Computed values

SG4 gives hexagonal intermetallic HfCu2 (P6/mmm) ((0001) in-plane biaxial strain of +2.25%) a lowest ω_opt(Γ) (< 0 if imaginary) of 111.3 cm-1.